First-principles data

crystal; symmetry; system; method; average DOS within approximately ±0.4 eV of the Fermi level [states/eV per atom]
CrSi2; I4/mmm; neutral point defect H_i, 27-atom cell; DFT (PBE); 0.176
TiN; Immm; -; DFT (PBE); 0.411